Calculated properties

Within HSE06, a Ti substitutional on Hf neighboring the H interstitial in monoclinic HfO2 (P21/c) (energetically preferred configuration in each charge state) (remark: the pair may not be bound; the supercell may bias an open shell's anisotropy; not checked against measurements) is found to have a lowest principal value of the elastic dipole (positive if it expands the crystal) (charge -2, Fermi level at the valence band top) of -5.1 eV, a middle principal value of the elastic dipole (positive if it expands the crystal) (charge -2, Fermi level at the valence band top) of 0.0 eV and a highest principal value of the elastic dipole (positive if it expands the crystal) (charge -2, Fermi level at the valence band top) of 9.1 eV.
Within DD-r2SCAN, Al on Hf's site next to a vacancy of O in HfZrO4 (Pc) (an ordered alloy, in its lowest form at each charge) (remark: the supercell may bias an open shell's anisotropy; not checked against measurements) is found to have a lowest principal value of the elastic dipole (positive if it expands the crystal) (charge 0) of -17.0 eV, a middle principal value of the elastic dipole (positive if it expands the crystal) (charge 0) of -11.5 eV and a highest principal value of the elastic dipole (positive if it expands the crystal) (charge 0) of -2.2 eV.
Within HSE06, interstitial Cl in zinc-blende InP (F-43m) (in the lowest form on its migration path) (remark: the same calculation in r2SCAN missed its lab check) is found to have a lowest principal value of the elastic dipole (positive if it expands the crystal) (charge +1, Fermi level at the valence band top) of 6.2 eV, a middle principal value of the elastic dipole (positive if it expands the crystal) (charge +1, Fermi level at the valence band top) of 7.3 eV and a highest principal value of the elastic dipole (positive if it expands the crystal) (charge +1, Fermi level at the valence band top) of 19.8 eV.
The C interstitial in magnesium oxide (MgO) (most stable configuration on the diffusion path) was studied in HSE06 (remark: the supercell may bias an open shell's anisotropy; not checked against measurements), where its lowest principal value of the elastic dipole (positive if it expands the crystal) (charge 0) equals 15.8 eV, its middle principal value of the elastic dipole (positive if it expands the crystal) (charge 0) equals 15.8 eV and its highest principal value of the elastic dipole (positive if it expands the crystal) (charge 0) equals 24.5 eV.
A Nb substitutional on Zr neighboring a Zr vacancy defect in monoclinic ZrO2 (most stable configuration on the diffusion path) was studied in r2SCAN (remark: a rival form or path lies close; not checked against measurements), where its lowest principal value of the elastic dipole (positive if it expands the crystal) (charge -3, Fermi level at the valence band top) equals -2.6 eV, its middle principal value of the elastic dipole (positive if it expands the crystal) (charge -3, Fermi level at the valence band top) equals 0.0 eV and its highest principal value of the elastic dipole (positive if it expands the crystal) (charge -3, Fermi level at the valence band top) equals 12.7 eV.
An Os substitutional on Ga in β-Ga2O3 (C2/m) (energetically preferred configuration in each charge state) was studied in r2SCAN (remark: the supercell may bias an open shell's anisotropy; not checked against measurements), where its lowest principal value of the elastic dipole (positive if it expands the crystal) (charge 0) equals 3.1 eV, its middle principal value of the elastic dipole (positive if it expands the crystal) (charge 0) equals 5.6 eV and its highest principal value of the elastic dipole (positive if it expands the crystal) (charge 0) equals 7.8 eV.
An As vacancy defect in gallium arsenide (GaAs) (energetically preferred configuration in each charge state) was studied in HSE06, where its lowest principal value of the elastic dipole (positive if it expands the crystal) (charge -1, Fermi level at the valence band top) equals -16.4 eV, its middle principal value of the elastic dipole (positive if it expands the crystal) (charge -1, Fermi level at the valence band top) equals -16.4 eV and its highest principal value of the elastic dipole (positive if it expands the crystal) (charge -1, Fermi level at the valence band top) equals -2.0 eV.
A vanadium substitutional on Si in beta-Si3N4 (P63/m) (energetically preferred configuration in each charge state) was studied in HSE06 (remark: not checked against measurements), where its lowest principal value of the elastic dipole (positive if it expands the crystal) (charge +1, Fermi level at the valence band top) equals 4.3 eV, its middle principal value of the elastic dipole (positive if it expands the crystal) (charge +1, Fermi level at the valence band top) equals 6.3 eV and its highest principal value of the elastic dipole (positive if it expands the crystal) (charge +1, Fermi level at the valence band top) equals 7.2 eV.
A Mg substitutional on Zn neighboring the O self-interstitial in monoclinic indium gallium zinc oxide (InGaZnO4) (P2/m) (cations ordered, energetically most favourable configuration at each charge) was studied in DD-r2SCAN (remark: the supercell may bias an open shell's anisotropy; not checked against measurements), where its lowest principal value of the elastic dipole (positive if it expands the crystal) (charge +1, Fermi level at the valence band top) equals 9.2 eV, its middle principal value of the elastic dipole (positive if it expands the crystal) (charge +1, Fermi level at the valence band top) equals 9.6 eV and its highest principal value of the elastic dipole (positive if it expands the crystal) (charge +1, Fermi level at the valence band top) equals 15.0 eV.
An As substitutional on N neighboring an As substitutional on N in gallium nitride (GaN) (energetically preferred configuration in each charge state) was studied in DD-r2SCAN (remark: not checked against measurements), where its lowest principal value of the elastic dipole (positive if it expands the crystal) (charge +1, Fermi level at the valence band top) equals 33.8 eV, its middle principal value of the elastic dipole (positive if it expands the crystal) (charge +1, Fermi level at the valence band top) equals 47.0 eV and its highest principal value of the elastic dipole (positive if it expands the crystal) (charge +1, Fermi level at the valence band top) equals 47.7 eV.
Within r2SCAN, a Si vacancy defect in alpha-quartz SiO2 (P3221) (energetically preferred configuration in each charge state) (remark: depends on the cell's size; not checked against measurements) is found to have a lowest principal value of the elastic dipole (positive if it expands the crystal) (charge 0) of -21.3 eV, a middle principal value of the elastic dipole (positive if it expands the crystal) (charge 0) of 2.4 eV and a highest principal value of the elastic dipole (positive if it expands the crystal) (charge 0) of 11.6 eV.
A P substitutional on C neighboring a C vacancy defect in 4H-SiC (P63mc) (energetically preferred configuration in each charge state) was studied in r2SCAN (remark: not checked against measurements), where its lowest principal value of the elastic dipole (positive if it expands the crystal) (charge +2, Fermi level at the valence band top) equals 7.4 eV, its middle principal value of the elastic dipole (positive if it expands the crystal) (charge +2, Fermi level at the valence band top) equals 12.7 eV and its highest principal value of the elastic dipole (positive if it expands the crystal) (charge +2, Fermi level at the valence band top) equals 24.4 eV.
A vacancy of O next to a vacancy of O in wurtzite ZnO (P63mc) (in its lowest form at each charge) was studied in HSE06 (remark: the pair may not be bound; not checked against measurements), where its lowest principal value of the elastic dipole (positive if it expands the crystal) (charge 0) equals -14.3 eV, its middle principal value of the elastic dipole (positive if it expands the crystal) (charge 0) equals -14.0 eV and its highest principal value of the elastic dipole (positive if it expands the crystal) (charge 0) equals -12.0 eV.
Within PBEsol, interstitial W in wurtzite AlN (P63mc) (in the lowest form on its migration path) (remark: the supercell may bias an open shell's anisotropy; not checked against measurements) is found to have a lowest principal value of the elastic dipole (positive if it expands the crystal) (charge +2, Fermi level at the valence band top) of 11.7 eV, a middle principal value of the elastic dipole (positive if it expands the crystal) (charge +2, Fermi level at the valence band top) of 21.1 eV and a highest principal value of the elastic dipole (positive if it expands the crystal) (charge +2, Fermi level at the valence band top) of 25.6 eV.
The Ca interstitial in Si (energetically preferred configuration in each charge state) was studied in DD-r2SCAN, where its lowest principal value of the elastic dipole (positive if it expands the crystal) (charge +1, Fermi level at the valence band top) equals 13.1 eV, its middle principal value of the elastic dipole (positive if it expands the crystal) (charge +1, Fermi level at the valence band top) equals 13.4 eV and its highest principal value of the elastic dipole (positive if it expands the crystal) (charge +1, Fermi level at the valence band top) equals 13.4 eV.
Within HSE06, a N substitutional on O neighboring an O vacancy defect in cubic Y2O3 (Ia-3) (energetically preferred configuration in each charge state) (remark: the supercell may bias an open shell's anisotropy; not checked against measurements) is found to have a lowest principal value of the elastic dipole (positive if it expands the crystal) (charge 0) of 1.7 eV, a middle principal value of the elastic dipole (positive if it expands the crystal) (charge 0) of 2.8 eV and a highest principal value of the elastic dipole (positive if it expands the crystal) (charge 0) of 5.8 eV.